First-principles data

Crystal & Symmetry & System & Method & Volume per atom [Å³/atom] \\
\hline
B$_{2}$Al$_{5}$P$_{7}$ & R3m & at 2 gigapascals & CHGNet 0.3.0 (machine-learned potential) & 17.5 \\
Sn3Si & I-42d & - & DFT-r2SCAN & 24.7 \\